CHGNet 0.3.0 (machine-learned potential) gives Cu4AuEr (F-43m) (+2.4% biaxial strain in the (001) plane, other dimensions held) an elastic strain energy of 12.81 meV/atom and a mean biaxial stress (tension positive) of 5.417 GPa.
SevenNet-l3i5 (machine-learned potential) predicts that Eu2O2Se (P-3m1) (-2% uniaxial strain along [11-20]) has an elastic strain energy of 1.748 meV/atom and an axial stress under uniaxial loading (tensile positive) of -1.426 GPa.
CHGNet 0.3.0 (machine-learned potential) predicts that Al2InBN4 (P-42m) (+2% biaxial strain in the (001) plane) has an elastic strain energy of 5.322 meV/atom and a mean biaxial stress (tension positive) of 4.171 GPa.
rigid-ion Morse (force field) gives barium zincate (P3_121) (-3% uniaxial strain along [1-100], other dimensions held) an elastic strain energy of 5.852 meV/atom and an axial stress under uniaxial loading (tensile positive) of -3.743 GPa.
PET-OMAD-S (machine-learned potential) gives ordered CaS0.25Se0.75 (Cmmm) (-2.4% biaxial strain in the (001) plane) an elastic strain energy of 10.01 meV/atom and a mean biaxial stress (tension positive) of -2.817 GPa.
OFR2 gives Pd3Mg2Sb (P-3m1) (+1.2% biaxial strain in the (0001) plane) (remark: doubtful) an elastic strain energy of 2.971 meV/atom.
GFN1-xTB (tight binding) predicts that ordered Si0.1Ge0.9 (I-4m2) (+0.8% uniaxial strain along [110]) has an elastic strain energy of 0.336 meV/atom and an axial stress under uniaxial loading (tensile positive) of 0.576 GPa.
GGA-PBEsol predicts that Al2In3P3As2 (Imm2) (+1% biaxial strain in the (001) plane) has an elastic strain energy of 1.401 meV/atom and a mean biaxial stress (tension positive) of 0.916 GPa.